Ga<sub>5</sub>P<sub>3</sub>As<sub>2</sub> (C2) by r²SCAN => a-axis lattice constant 12.37 Å, lattice constant b 5.537 Å, lattice constant c 8.750 Å, density 4.632 g/cc, average nearest-neighbor distance 2.379 Å, conventional unit cell angle β 135.0 °